First-principles data

According to rev-vdW-DF2, H2 on the bare RuAl(110) surface (non-dissociative adsorption, θ = 1.00 nm⁻²) (remark: partly dissociated, with a bond stretched by over 18%) has a shortest bond from adsorbate H to surface Ru of 1.71 Å.

At the LAK on r²SCAN geometries level, an H atom (neighbours Ga at 1.61 Å (which has 4 O), Ga at 1.75 Å (4 O); nearest O at 2.38 and 2.44 Å) at an O vacancy holding one H (charge 0; as H on metal; the missing O was bonded to 3 Ga; nearest metals Ga at 1.6 Å, Ga at 1.9 Å, Ga at 2.3 Å, Ga at 3.4 Å and Ga at 3.6 Å) in indium gallium oxide (amorphous, 1 In per 5 Ga) (remark: a learned potential made the glass; this form is never the stable one in HSE06) shows a net s spin on the atom (in its PAW sphere) of 0.003 electrons.

At the ωB97X-D3(BJ) level, gaseous SiFClBrI⁻ (doublet, anion of: bromochlorofluoroiodosilane) shows a Hirshfeld spin population on the F atom of 0.02, a Hirshfeld spin population on the Cl atom of 0.06, a Hirshfeld spin population on the Br atom of 0.20 and a Hirshfeld spin population on the I atom of 0.30.

According to transition-state theory on rev-vdW-DF2//r²SCAN+rVV10, the reaction TiCl4 → TiCl3* + Cl* (with one of the surface's OH pulled off it and onto the Ti, so that the unit has no bond to the surface) on Cu2O(100) with 5.6 bridging OH/nm² (model of native copper oxide) (1.43 nm² supercell, gas pressure 10 Pa) (remark: this method missed its lab check on sticking probabilities; a product has no bond to the surface, and might desorb; includes a rearrangement of the surface; the product can fall back, so it assumes a further step that takes 1 s) has a log10 of the net rate per site in s⁻¹, ignoring competing reactions (150 °C) of 4.2, a log10 of the net rate per site in s⁻¹, ignoring competing reactions (250 °C) of 1.6, a log10 of the net rate per site in s⁻¹, ignoring competing reactions (350 °C) of -0.6 and a log10 of the net rate per site in s⁻¹, ignoring competing reactions (450 °C) of -2.2.

At the RPBE//rev-vdW-DF2 level, Ti(CH3CH(CH3)O)4 adsorbed on N/Ti-terminated TiN(100) (remark: the same calculation in rev-vdW-DF2 missed its lab check) shows an adsorption energy (negative if bound) of -0.33 eV and a formation energy (against Ti(s), CH4(g), H2O(g) and H2(g)) of 6.43 eV.

At the PBEsol (partly with r²SCAN force constants) + T-matrix and Boltzmann transport level, an iron-on-hafnium substitution (FeHf) in monoclinic HfO2 (q = -1, S = 5/2, n_def = 1×10²⁰ cm⁻³, without phonon–carrier scattering, orientational average) (remark: the same calculation in r2SCAN missed its lab check on dopants that give free carriers; leaves out scattering by the defect's spin or reorientation; the host's anharmonic force constants fit less well than usual) shows a lattice thermal conductivity at 300 K (with only the defect's mass change) of 12.4 W/(m K).

At the ωB97X-D3(BJ) level, gaseous ZnHF (name: fluorohydridozinc) shows a Zn-H distance of 1.507 Å, a Zn-F distance of 1.755 Å and a F-Zn-H angle of 180 degrees.

At the TASK level, an O vacancy near the interface of m-HfO2(001) on a-SiO2 (at a depth of 0.6 Å in amorphous SiO2 from interface 2, with 1 Hf and 1 Si nearest neighbors) (remark: one site in one model; a metastable level in HSE06; not converged with the cell's size; the same calculation in HSE06 missed its lab check) shows a transition level above valence band of monoclinic HfO2 (+2/+1) of 3.73 eV.